Computed values

Task: estimate the r2SCAN meta-GGA result for NbVRh2Pt2Zn2 in No. 21.
Answer: mean distance from V to its 12 nearest neighbours 2.724 Å